| Crystal | Symmetry | System | Theory | Result |
|---|---|---|---|---|
| CaMgSc₈Cd₂Zn₄ | P2/m, monoclinic | - | MACE-MPA-0 (machine-learned potential) | bulk modulus 54 GPa |
| Na₂Li₂TiS₂O₂ | C2/m, monoclinic | at 4 gigapascals | PET-OMat-S (machine-learned potential) | volume 13.2 Å³/atom |